DFT results

1. tetragonal ZnAg2SiSe4 (I-4, No. 82): PBE electron band mass 0.10 m_0
2. cubic NbVLi2O6 (Fm-3m, No. 225): rSCAN (remark: doubtful) electron band mass 0.42 m_0
3. tetragonal SnSi3O8 (P-4m2, No. 115): rSCAN electron band mass 0.75 m_0
4. monoclinic Al5Ga2As7 (C2, No. 5), (100) plane strained biaxially by +1.5%: PBE electron band mass 0.09 m_0
5. rhombohedral ScGa3O6 (R3, No. 146), in the Ga3AlO6 lattice: PW91 electron band mass 0.34 m_0
6. Ga4TeSeS2, 2D form: PBEsol electron band mass 0.21 m_0
7. monoclinic Al2In2YN5 (Cm, No. 8): PBE electron band mass 0.22 m_0
8. InGaAl2O6 (R3), -3% biaxial strain in the (10-10) plane: PBE+D3(BJ) electron band mass 0.29 m_0
9. SnWO5 (Pmn21), +1.6% uniaxial strain along [001]: PBE electron band mass 0.70 m_0
10. orthorhombic AlGa2N3 (Cmc2_1, No. 36), (001) plane strained biaxially by -2.4%: LDA electron band mass 0.25 m_0
11. monoclinic HfPb2GeN4 (Cm, No. 8): GLLB-SC electron band mass 0.64 m_0
12. orthorhombic TiZrPb2O6 (Amm2, No. 38), ε_[100] = +1%, uniaxial: PBEsol (remark: doubtful) electron band mass 0.46 m_0
13. 15R-SiC, ε_[0001] = -0.5%, uniaxial: GFN1-xTB (tight binding) electron band mass 0.55 m_0; vs experimental value: unstrained SiC (15R, R3m): electron mass 1 m_e
14. Mg2C (Fm-3m), -1.2% uniaxial strain along [001]: PBEsol (remark: doubtful) electron band mass 0.26 m_0
15. trigonal InSc2N3 (P-3m1, No. 164), in the Sc2GaN3 lattice: PBEsol electron band mass 0.50 m_0
16. hexagonal AlInSc2O6 (P-6m2, No. 187): SCAN electron band mass 0.59 m_0
17. trigonal In4Te2SeS (P3m1, No. 156): r2SCAN+D3(BJ) electron band mass 0.09 m_0
18. orthorhombic PAsO4 (Pnma, No. 62), (100) plane strained biaxially by -2%: GLLB-SC electron band mass 1.27 m_0
19. monoclinic Al6PAs2Sb3 (Pm, No. 6): PBEsol electron band mass 0.17 m_0
20. Hf5S6Se4 (Cm), -2% biaxial strain in the (001) plane: r2SCAN (remark: doubtful) electron band mass 0.46 m_0
21. Cs2Se (P63/mmc), at 1 GPa: PBE electron band mass 0.28 m_0
22. monoclinic ZrHfO4 (P2_1, No. 4): GLLB-SC electron band mass 1.68 m_0
23. tetragonal PbBaCs2Cl6 (P4/mmm, No. 123), external pressure of 6 GPa: PBE electron band mass 0.31 m_0
24. tetragonal AlBN2 (P-4m2, No. 115), (110) plane strained biaxially by +1%: PBEsol electron band mass 0.42 m_0
25. monoclinic Al3ScN4 (Cm, No. 8), (100) plane strained biaxially by -1%: r2SCAN (remark: doubtful) electron band mass 1.02 m_0
26. tetragonal GaKSe2 (I-42d, No. 122): PBEsol electron band mass 0.26 m_0
27. tetragonal HfGeO4 (P-4m2, No. 115): r2SCAN electron band mass 0.27 m_0
28. wurtz-stannite SnCdLi2S4, (001) plane strained biaxially by +1.2%: LDA electron band mass 0.24 m_0
29. BeCd2HgTe4 (Pm): PBE electron band mass 0.06 m_0
30. tetragonal Hf2Pb3O7 (I4/mmm, No. 139): PBEsol electron band mass 0.39 m_0
31. WMo3S8, sheet, +3% uniaxial strain along a shortest lattice vector: r2SCAN electron band mass 0.38 m_0
32. monoclinic HfS3 (P2_1/m, No. 11), (001) plane strained biaxially by +4.5%: PBE+D3(BJ) electron band mass 0.64 m_0